DFT results

crystal & space group & case & functional & Bader charge of Ga (ground state) [e] & change in the Bader charge of Ga (from the perfect crystal) [e] \\
\hline
wurtzite gallium(III) nitride & P6$_{3}$mc & Ru$_\text{i}$ defect, charge +2, atom: Ga with 4 N at 1.82 to 2.09 Å and 1 Ru at 2.30 Å, 2.3 Å from the defect & r2SCAN & 1.56 & -0.05 \\